First-principles data

Formula & Space group & Case & Theory & Remark & m$_e$* [m0] & experimental value \\
\hline
rutile titanium dioxide & - & +2.25% [100]/[001] shear strain & DFT-LDA & doubtful & 0.77 & unstrained TiO2 (anatase, I41/amd): electron mass 1 m_e (approximate) \\
cubic K$_2$SeBr$_6$ (potassium hexabromoselenate) & Fm$\bar{3}$m & +2% [110] uniaxial strain & PBEsol+D3(BJ) & doubtful & 0.25 & - \\